When Sc$_{3}$Ti$_{4}$ (P6$_{3}$/m) is calculated with DFT (r2SCAN), the atomic volume is 20 Å^3/atom.
When Zr$_{3}$BiN (Cmcm) is calculated with DFT (r2SCAN), the atomic volume is 19 Å^3/atom.
When Y2Ni12Si7 (P-6) is calculated with DFT (r2SCAN), the atomic volume is 13 Å^3/atom.
When BaCuSb2Te4 (Cmcm) is calculated with r2SCAN+rVV10, the atomic volume is 31 Å^3/atom.
When YPaS$_{4}$ (C2/m) is calculated with r2SCAN+rVV10, the atomic volume is 27 Å^3/atom.
When ordered Ba$_{0.75}$Sr$_{0.25}$ (P4/mmm) is calculated with DFT (r2SCAN), the atomic volume is 65 Å^3/atom.
When La$_{4}$AsP$_{2}$N (Cmcm) is calculated with r2SCAN+rVV10, the atomic volume is 27 Å^3/atom.
When Ir$_{3}$Ga$_{4}$ (R-3m) is calculated with DFT (r2SCAN), the atomic volume is 15 Å^3/atom.